DFT (r2SCAN) predicts that Zn₂SnO₄ (P₄₁₂₂) doped with Cl on 1.56% of the O sites (7.7×10²⁰ cm⁻³) (periodic array of neutral dopants, site beside 3 Zn and 1 Sn, at the undoped r2SCAN lattice) (remark: not checked against measurements) has a change from spin-orbit coupling in the Fermi level's depth in the band (undoped host with as many electrons in rigid bands) of 0.000 eV. DFT (r2SCAN) gives the F-43m SiGe host with vanadium incorporated at 1.56% of the germanium lattice positions (3.7×10²⁰ cm⁻³) (long-range-ordered alloy, regularly spaced neutral dopants, constrained to the pristine r2SCAN cell) (remark: not checked against measurements) a change from spin-orbit coupling in the Fermi level's depth in the band (undoped host with as many holes in rigid bands) of 0.053 eV. DFT (r2SCAN) gives cubic SrTiO₃ (Pm-3m) with Ta/(Ta+Ti) = 3.7% (6.2×10²⁰ cm⁻³) (periodic neutral impurities, r2SCAN lattice of the undoped host) (remark: not checked against measurements; forms that distort the whole host were lower) a change from spin-orbit coupling in the Fermi level's depth in the band (undoped host with as many electrons in rigid bands) of 0.009 eV. r2SCAN on r2SCAN+rVV10 geometries predicts that MoS₂ (2H polytype, P63/mmc) containing 5.8×10²⁰ Ta atoms per cm³ on 3.12% of its Mo lattice sites (bulk layered solid, periodic dopant array in the neutral charge state, lattice constrained to that of the undoped solid (r2SCAN+rVV10)) (remark: not checked against measurements) has a change from spin-orbit coupling in the Fermi level's depth in the band (undoped host with as many holes in rigid bands) of 0.000 eV.